Calculations on the reaction Ru(EtCp)2 → C14H17Ru* + H* (by C-H scission; Ru(EtCp)2 = bis(ethylcyclopentadienyl)ruthenium) at a full inhibitor layer of (dimethylamino)trimethylsilane (bound by SiMe3(NMe2) → SiC5H14N* + ½ H2; 1.9 per nm²), less one molecule per cell, on bare (0001) face of ruthenium (1.57 nm² supercell) with optB88-vdW//r2SCAN+rVV10 (remark: not checked against measurements) yield a ΔE_r for forming the adsorbed products from the non-interacting reactants of -1.31 eV. With optB88-vdW//rev-vdW-DF2, we obtain for BHCl2* → BHCl* + Cl* on Mo(110) (remark: not checked against measurements) a reaction energy relative to isolated adsorbed species, without coadsorbate interactions of -0.94 eV. With optB88-vdW//rev-vdW-DF2, we obtain for the ligand-loss step on Al/Ir-terminated IrAl(110) (Ir(CH3C(O)CHC(CH2)O)(CO)2* → Ir(CO)2* + CH3C(O)CHC(CH2)O*) (remark: this method puts whole depositions too far uphill) a reaction energy relative to isolated adsorbed species, without coadsorbate interactions of -0.42 eV. With optB88-vdW//rev-vdW-DF2, we obtain for the reaction CHNH* → CH* + NH* on Ir(111) (remark: not checked against measurements) a reaction energy relative to isolated adsorbed species, without coadsorbate interactions of -0.53 eV.